DFT results

Crystal & Symmetry & Case & Functional & Result & lab value \\
\hline
TaTi$_{2}$PdSi$_{4}$ & Pmmm, no. 47 & under 20 GPa & DFT (PBEsol) & unit-cell parameter a 3.606 angstrom; b-axis length 4.057 angstrom; length of lattice vector c 7.101 angstrom; mass per unit volume 7.920 g/cc; average nearest-neighbor distance 2.511 angstrom; min. Si–1NN distance 2.488 angstrom & - \\
V$_{2}$WMoS$_{8}$ & P$\bar{6}$m2, no. 187 & -1% biaxial strain parallel to (0001) & PBE+D3(BJ) & unit-cell parameter a 3.113 angstrom; length of lattice vector c 23.75 angstrom; mass per unit volume 5.316 g/cc; average nearest-neighbor distance 2.364 angstrom; min. W–1NN distance 2.398 angstrom; largest W–ligand distance in the first coordination shell 2.398 angstrom & - \\
Ti$_{2}$CrN$_{3}$ & P$\bar{3}$m1, no. 164 & - & DFT (r2SCAN) & unit-cell parameter a 2.991 angstrom; length of lattice vector c 7.242 angstrom; mass per unit volume 5.616 g/cc; average nearest-neighbor distance 2.094 angstrom; min. Ti–1NN distance 2.103 angstrom; largest Ti–ligand distance in the first coordination shell 2.132 angstrom & - \\
hafnium titanate (HfTiO$_{4}$) & Pc, no. 7 & ε_[100] = -0.5%, uniaxial & DFT (PBE) & unit-cell parameter a 4.952 angstrom; b-axis length 4.993 angstrom; length of lattice vector c 5.373 angstrom; mass per unit volume 7.306 g/cc; average nearest-neighbor distance 1.922 angstrom; min. O–1NN distance 1.843 angstrom & unstrained HfTiO4 (Pbcn): density 7.21 g/cm³ \\